Calculated properties

With PBEsol, we obtain for SnAsO₃ (Fm3̄m, No. 225) a calculated band gap of 0.48 eV.
Calculations on SrSn₃O₄ (Cm, No. 8) with LDA (remark: doubtful) yield a hole conductivity effective mass (directional harmonic mean) of 1.142 m₀.